First-principles data

At the MACE-MPA-0 (machine-learned potential) level, Pt5Co2Sn (I4/mmm) shows an elastic constant C$_{44}$ of 63.21 GPa, a Poisson's ratio ν$_{H}$ in the Hill approximation of 0.364, a longitudinal acoustic velocity (polycrystalline average) of 4.204 km/s, a polycrystalline shear wave velocity of 1.946 km/s and an elastic Debye temperature θ$_{D}$ of 263.4 K.
According to PET-OMAD-S (machine-learned potential), AlCu$_{2}$Ca (P6$_{3}$/mmc, no. 194) has an elastic constant C$_{44}$ of 16.64 GPa, a Poisson's ratio ν$_{H}$ in the Hill approximation of 0.259, a longitudinal acoustic velocity (polycrystalline average) of 4.656 km/s, a polycrystalline shear wave velocity of 2.654 km/s and an elastic Debye temperature θ$_{D}$ of 330.9 K.
At the PET-MAD-S 1.6 (machine-learned potential) level, Ca$_{3}$BaLiB$_{3}$N$_{6}$ (R$\bar{3}$m, no. 166) shows an elastic constant C$_{44}$ of 51.64 GPa, a Poisson's ratio ν$_{H}$ in the Hill approximation of 0.264, a longitudinal acoustic velocity (polycrystalline average) of 6.612 km/s, a polycrystalline shear wave velocity of 3.743 km/s and an elastic Debye temperature θ$_{D}$ of 520.0 K.
At the SevenNet-0 (machine-learned potential) level, Sc$_{2}$MgSiSe$_{6}$ (R$\bar{3}$, no. 148) shows an elastic constant C$_{44}$ of 18.59 GPa, a Poisson's ratio ν$_{H}$ in the Hill approximation of 0.325, a longitudinal acoustic velocity (polycrystalline average) of 4.042 km/s, a polycrystalline shear wave velocity of 2.057 km/s and an elastic Debye temperature θ$_{D}$ of 241.1 K.
According to PET-OMat-S (machine-learned potential), MnPtCu2 (P4/mmm) has an elastic constant C$_{44}$ of 86.10 GPa, a Poisson's ratio ν$_{H}$ in the Hill approximation of 0.321, a longitudinal acoustic velocity (polycrystalline average) of 4.486 km/s, a polycrystalline shear wave velocity of 2.306 km/s and an elastic Debye temperature θ$_{D}$ of 323.1 K.
According to SevenNet-0 (machine-learned potential), Ti2GeSiO8 (I-4) has an elastic constant C$_{44}$ of 27.23 GPa, a Poisson's ratio ν$_{H}$ in the Hill approximation of 0.386, a longitudinal acoustic velocity (polycrystalline average) of 7.451 km/s, a polycrystalline shear wave velocity of 3.210 km/s and an elastic Debye temperature θ$_{D}$ of 510.7 K.
At the PET-OMat-S (machine-learned potential) level, Pd$_{4}$Co$_{5}$ (I4/mmm, no. 139) shows an elastic constant C$_{44}$ of 107.2 GPa, a Poisson's ratio ν$_{H}$ in the Hill approximation of 0.289, a longitudinal acoustic velocity (polycrystalline average) of 4.991 km/s, a polycrystalline shear wave velocity of 2.720 km/s and an elastic Debye temperature θ$_{D}$ of 384.1 K.
At the SevenNet-0 (machine-learned potential) level, Gd3Pt2In3 (P-62m) shows an elastic constant C$_{44}$ of 24.54 GPa, a Poisson's ratio ν$_{H}$ in the Hill approximation of 0.380, a longitudinal acoustic velocity (polycrystalline average) of 3.148 km/s, a polycrystalline shear wave velocity of 1.386 km/s and an elastic Debye temperature θ$_{D}$ of 160.8 K.
According to MACE-MPA-0 (machine-learned potential), Ga$_{2}$Cu$_{4}$HfSc (P4/mmm, no. 123) has an elastic constant C$_{44}$ of 34.07 GPa, a Poisson's ratio ν$_{H}$ in the Hill approximation of 0.374, a longitudinal acoustic velocity (polycrystalline average) of 3.978 km/s, a polycrystalline shear wave velocity of 1.787 km/s and an elastic Debye temperature θ$_{D}$ of 241.9 K.
According to SevenNet-l3i5 (machine-learned potential), Ni$_{8}$Ir (I4/mmm, no. 139) has an elastic constant C$_{44}$ of 122.4 GPa, a Poisson's ratio ν$_{H}$ in the Hill approximation of 0.337, a longitudinal acoustic velocity (polycrystalline average) of 5.715 km/s, a polycrystalline shear wave velocity of 2.836 km/s and an elastic Debye temperature θ$_{D}$ of 423.1 K.
According to BEEF-vdW, Co$_{2}$Ni (Fd$\bar{3}$m, no. 227) has an elastic constant C$_{44}$ of 84.17 GPa, a largest on-site spin moment of 1.766 μ_B, a Poisson's ratio ν$_{H}$ in the Hill approximation of 0.315, a longitudinal acoustic velocity (polycrystalline average) of 5.675 km/s, a polycrystalline shear wave velocity of 2.949 km/s and an elastic Debye temperature θ$_{D}$ of 432.9 K.
According to PET-OMat-S (machine-learned potential), Mo$_{6}$RuNb (P4/mmm, no. 123) has an elastic constant C$_{44}$ of 90.66 GPa, a Poisson's ratio ν$_{H}$ in the Hill approximation of 0.319, a longitudinal acoustic velocity (polycrystalline average) of 6.053 km/s, a polycrystalline shear wave velocity of 3.118 km/s and an elastic Debye temperature θ$_{D}$ of 413.8 K.
At the Stillinger-Weber (force field) level, Hg6S4SeTe (P3m1) shows an elastic constant C$_{44}$ of 18.74 GPa, a Poisson's ratio ν$_{H}$ in the Hill approximation of 0.350, a longitudinal acoustic velocity (polycrystalline average) of 3.291 km/s, a polycrystalline shear wave velocity of 1.581 km/s and an elastic Debye temperature θ$_{D}$ of 176.8 K.
According to SevenNet-l3i5 (machine-learned potential), Zn$_{2}$Hg$_{2}$CdS$_{5}$ (R3m, no. 160) has an elastic constant C$_{44}$ of 14.71 GPa, a Poisson's ratio ν$_{H}$ in the Hill approximation of 0.362, a longitudinal acoustic velocity (polycrystalline average) of 3.761 km/s, a polycrystalline shear wave velocity of 1.748 km/s and an elastic Debye temperature θ$_{D}$ of 203.0 K.
At the PET-OMAD-S (machine-learned potential) level, Cd2Zn3Ga3 (R32) shows an elastic constant C$_{44}$ of 10.11 GPa, a Poisson's ratio ν$_{H}$ in the Hill approximation of 0.442, a longitudinal acoustic velocity (polycrystalline average) of 3.135 km/s, a polycrystalline shear wave velocity of 1.014 km/s and an elastic Debye temperature θ$_{D}$ of 132.2 K.
At the PET-OMat-S (machine-learned potential) level, AlNi$_{8}$ (I4/mmm, no. 139) shows an elastic constant C$_{44}$ of 124.1 GPa, a Poisson's ratio ν$_{H}$ in the Hill approximation of 0.307, a longitudinal acoustic velocity (polycrystalline average) of 6.110 km/s, a polycrystalline shear wave velocity of 3.224 km/s and an elastic Debye temperature θ$_{D}$ of 483.3 K.
At the SevenNet-0 (machine-learned potential) level, Ac$_{2}$SeH$_{4}$ (R$\bar{3}$m, no. 166) shows an elastic constant C$_{44}$ of 21.00 GPa, a Poisson's ratio ν$_{H}$ in the Hill approximation of 0.365, a longitudinal acoustic velocity (polycrystalline average) of 3.862 km/s, a polycrystalline shear wave velocity of 1.780 km/s and an elastic Debye temperature θ$_{D}$ of 228.7 K.
According to HSE06 hybrid DFT, CrMnP$_{2}$ (P6$_{3}$/mmc, no. 194) (remark: doubtful) has an elastic constant C$_{44}$ of 39.39 GPa, a Poisson's ratio ν$_{H}$ in the Hill approximation of 0.323, a longitudinal acoustic velocity (polycrystalline average) of 5.531 km/s, a polycrystalline shear wave velocity of 2.831 km/s and an elastic Debye temperature θ$_{D}$ of 375.1 K.
According to PET-OMat-S (machine-learned potential), RhCuAl2 (P4/mmm) has an elastic constant C$_{44}$ of 97.98 GPa, a Poisson's ratio ν$_{H}$ in the Hill approximation of 0.336, a longitudinal acoustic velocity (polycrystalline average) of 5.672 km/s, a polycrystalline shear wave velocity of 2.820 km/s and an elastic Debye temperature θ$_{D}$ of 396.2 K.
According to PET-OMAD-S (machine-learned potential), CdPb$_{3}$Te$_{4}$ (R$\bar{3}$m, no. 166) has an elastic constant C$_{44}$ of 25.36 GPa, a Poisson's ratio ν$_{H}$ in the Hill approximation of 0.330, a longitudinal acoustic velocity (polycrystalline average) of 2.809 km/s, a polycrystalline shear wave velocity of 1.414 km/s and an elastic Debye temperature θ$_{D}$ of 149.2 K.
According to PET-MAD-S 1.6 (machine-learned potential), GeSi5C6 (P-4m2) has an elastic constant C$_{44}$ of 224.6 GPa, a Poisson's ratio ν$_{H}$ in the Hill approximation of 0.169, a Vickers hardness H$_{V}$ from an empirical formula of 25.88 GPa, a longitudinal acoustic velocity (polycrystalline average) of 10.76 km/s, a polycrystalline shear wave velocity of 6.787 km/s and an elastic Debye temperature θ$_{D}$ of 1012 K.
At the MACE-MPA-0 (machine-learned potential) level, Sc2FeVO6 (R3) shows an elastic constant C$_{44}$ of 66.18 GPa, a Poisson's ratio ν$_{H}$ in the Hill approximation of 0.327, a longitudinal acoustic velocity (polycrystalline average) of 7.655 km/s, a polycrystalline shear wave velocity of 3.882 km/s and an elastic Debye temperature θ$_{D}$ of 576.5 K.
According to PET-OMat-S (machine-learned potential), Mn$_{8}$Cr (I4/mmm, no. 139) has an elastic constant C$_{44}$ of 132.2 GPa, a Poisson's ratio ν$_{H}$ in the Hill approximation of 0.287, a longitudinal acoustic velocity (polycrystalline average) of 5.018 km/s, a polycrystalline shear wave velocity of 2.743 km/s and an elastic Debye temperature θ$_{D}$ of 409.8 K.
According to SevenNet-0 (machine-learned potential), PdNi$_{11}$Hf$_{2}$Ca$_{2}$ (I4/mmm, no. 139) has an elastic constant C$_{44}$ of 72.69 GPa, a Poisson's ratio ν$_{H}$ in the Hill approximation of 0.334, a longitudinal acoustic velocity (polycrystalline average) of 4.956 km/s, a polycrystalline shear wave velocity of 2.477 km/s and an elastic Debye temperature θ$_{D}$ of 345.0 K.
At the SevenNet-0 (machine-learned potential) level, AlPtCoTi (I$\bar{4}$m2, no. 119) shows an elastic constant C$_{44}$ of 69.37 GPa, a Poisson's ratio ν$_{H}$ in the Hill approximation of 0.382, a longitudinal acoustic velocity (polycrystalline average) of 4.955 km/s, a polycrystalline shear wave velocity of 2.166 km/s and an elastic Debye temperature θ$_{D}$ of 303.7 K.
According to MACE-MPA-0 (machine-learned potential), Nb5IrGa2 (I4/mmm) has an elastic constant C$_{44}$ of 60.77 GPa, a Poisson's ratio ν$_{H}$ in the Hill approximation of 0.396, a longitudinal acoustic velocity (polycrystalline average) of 4.720 km/s, a polycrystalline shear wave velocity of 1.962 km/s and an elastic Debye temperature θ$_{D}$ of 257.1 K.
At the MACE-MPA-0 (machine-learned potential) level, Co$_{3}$ZrSc$_{2}$ (P4/mmm, no. 123) shows an elastic constant C$_{44}$ of 46.28 GPa, a Poisson's ratio ν$_{H}$ in the Hill approximation of 0.300, a longitudinal acoustic velocity (polycrystalline average) of 5.536 km/s, a polycrystalline shear wave velocity of 2.957 km/s and an elastic Debye temperature θ$_{D}$ of 393.1 K.
At the MACE-MPA-0 (machine-learned potential) level, Ga$_{3}$NbSc$_{4}$ (I4/mmm, no. 139) shows an elastic constant C$_{44}$ of 66.03 GPa, a Poisson's ratio ν$_{H}$ in the Hill approximation of 0.288, a longitudinal acoustic velocity (polycrystalline average) of 5.213 km/s, a polycrystalline shear wave velocity of 2.845 km/s and an elastic Debye temperature θ$_{D}$ of 353.1 K.
At the MACE-MPA-0 (machine-learned potential) level, TiCu$_{2}$MgTe$_{4}$ (I$\bar{4}$, no. 82) shows an elastic constant C$_{44}$ of 13.81 GPa, a Poisson's ratio ν$_{H}$ in the Hill approximation of 0.386, a longitudinal acoustic velocity (polycrystalline average) of 3.380 km/s, a polycrystalline shear wave velocity of 1.454 km/s and an elastic Debye temperature θ$_{D}$ of 158.0 K.
At the PET-OMat-S (machine-learned potential) level, MoTiN$_{2}$ (P6$_{3}$/mmc, no. 194) shows an elastic constant C$_{44}$ of 201.6 GPa, a Poisson's ratio ν$_{H}$ in the Hill approximation of 0.244, a longitudinal acoustic velocity (polycrystalline average) of 8.870 km/s, a polycrystalline shear wave velocity of 5.158 km/s and an elastic Debye temperature θ$_{D}$ of 792.8 K.
At the PET-OMat-S (machine-learned potential) level, AlZnSbS (R3m, no. 160) shows an elastic constant C$_{44}$ of 25.14 GPa, a Poisson's ratio ν$_{H}$ in the Hill approximation of 0.274, a longitudinal acoustic velocity (polycrystalline average) of 4.596 km/s, a polycrystalline shear wave velocity of 2.564 km/s and an elastic Debye temperature θ$_{D}$ of 289.0 K.
At the MACE-MPA-0 (machine-learned potential) level, Au$_{3}$Co (I4/mmm, no. 139) (remark: not the ground state) shows an elastic constant C$_{44}$ of 45.67 GPa, a Poisson's ratio ν$_{H}$ in the Hill approximation of 0.401, a longitudinal acoustic velocity (polycrystalline average) of 3.376 km/s, a polycrystalline shear wave velocity of 1.375 km/s and an elastic Debye temperature θ$_{D}$ of 182.1 K.